organosilicate glass (SiCOH) with CH3/Si = 2/3 (Si27C18O45H54 model), reaction Si-O + HCl → Si-Cl + H-O of one molecule with one Si-O bond, at one 1.64 Å bond picked for a low product, with the attacked Si bonded to 3 O and 1 C, and the leaving O to 2 Si at an angle of 140° to the bond, in the product by r2SCAN+rVV10 (remark: the glass is a bond-switching model) → attacked-Si Bader charge 3.07 e, Bader effective charge of the departing O atom -1.47 e, net Bader charge on the reacting molecule's Cl -0.77 e, QTAIM charge of the transferred H atom 0.65 e
Si36N22C28H54 model of a-SiCN:H at 39 at% H, reaction Si-C + NH3 → Si-NH2 + H-C of one molecule with one Si-C bond, at one 1.85 Å bond picked as typical, with the attacked Si bonded to 1 H, 1 N and 2 C, and the leaving C to 1 H and 3 Si at angles of 106°, 110° and 116° to the bond, in the product by r2SCAN+rVV10 (remark: the glass is a bond-switching model) → attacked-Si Bader charge 2.87 e, Bader effective charge of the departing C atom -1.40 e, net Bader charge on the reacting molecule's N -1.63 e, QTAIM charge of the transferred H atom -0.05 e
hydrogenated amorphous silicon nitride (SiN:H) with 20% H (modelled as Si44N62H26), reaction Si-H + HBr → Si-Br + H2 of one molecule with one Si-H bond, at one 1.48 Å bond picked for a low transition state, with the attacked Si bonded to H at 1.48, N at 1.72, N at 1.73 and N at 1.75 Å, and the leaving H to 1 Si, before the molecule comes by r2SCAN+rVV10 (remark: the glass is a bond-switching model) → attacked-Si Bader charge 3.00 e, Bader effective charge of the departing H atom -0.68 e
a-Si2N2O, reaction Si-N + H2 → Si-H + H-N of one molecule with one Si-N bond, at one 1.73 Å bond picked as typical, with the attacked Si bonded to 1 O and 3 N, and the leaving N to 3 Si at angles of 86° and 119° to the bond, at the transition state by r2SCAN+rVV10 (remark: a learned potential made the glass; other bonds change too; the highest of 3 saddles; the attacked bond doesn't fully break) → attacked-Si Bader charge 3.10 e, Bader effective charge of the departing N atom -2.03 e, Bader charge on the attacking H atom of the molecule -0.73 e, QTAIM charge of the transferred H atom 0.45 e
hydrogenated amorphous silicon carbide (SiC:H) with 42% H (modelled as Si40C44H60), reaction Si-C + HF → Si-F + H-C of one molecule with one Si-C bond, at one 1.9 Å bond picked for a low transition state, with the attacked Si bonded to 4 C, and the leaving C to 4 Si at angles of 84°, 104° and 136° to the bond, with the molecule beside it, before it reacts by r2SCAN+rVV10 (remark: the glass is a bond-switching model) → attacked-Si Bader charge 2.78 e, Bader effective charge of the departing C atom -2.70 e, net Bader charge on the reacting molecule's F -0.79 e, QTAIM charge of the transferred H atom 0.71 e
amorphous SiO2 of ordinary density, built by bond switching, reaction Si-O + H2O → Si-OH + H-O of one molecule with one Si-O bond, at one 1.61 Å bond picked as typical, with the attacked Si bonded to 4 O, and the leaving O to 2 Si at an angle of 166° to the bond, at the transition state by r2SCAN+rVV10 (remark: the glass is a bond-switching model; the highest of 2 saddles; the attacked bond doesn't fully break; a higher saddle may lie on the way) → attacked-Si Bader charge 3.24 e, Bader effective charge of the departing O atom -1.50 e, net Bader charge on the reacting molecule's O -1.41 e, QTAIM charge of the transferred H atom 0.68 e
silicon-rich hydrogenated amorphous silicon nitride (SiN:H) with 13% H (modelled as Si52N56H16), reaction Si-N + NH3 → Si-NH2 + H-N of one molecule with one Si-N bond, at one 1.75 Å bond picked as typical, with the attacked Si bonded to 4 N, and the leaving N to 3 Si at angles of 118° and 127° to the bond, in the product by r2SCAN+rVV10 (remark: the glass is a bond-switching model; the attacked bond doesn't fully break) → attacked-Si Bader charge 3.10 e, Bader effective charge of the departing N atom -2.00 e, net Bader charge on the reacting molecule's N -1.57 e, QTAIM charge of the transferred H atom 0.43 e